Computed values

isolated neutral S–Ir atom pair, energies in the center-of-mass system, classical scattering by the repulsive branch of the lowest state identified
functional: scalar-relativistic PBE0
remark: not checked against measurements
momentum-transfer cross section (at 100 eV): 3.93 Å²
momentum-transfer cross section (at 300 eV): 2.54 Å²
momentum-transfer cross section (at 1000 eV): 1.37 Å²
momentum-transfer cross section (at 3000 eV): 0.704 Å²

isolated neutral Fe–Tl atom pair, energies in the center-of-mass system, classical scattering by the repulsive branch of the lowest state identified
functional: scalar-relativistic LDA
remark: not checked against measurements
momentum-transfer cross section (at 100 eV): 4.66 Å²
momentum-transfer cross section (at 300 eV): 2.93 Å²
momentum-transfer cross section (at 1000 eV): 1.64 Å²
momentum-transfer cross section (at 3000 eV): 0.907 Å²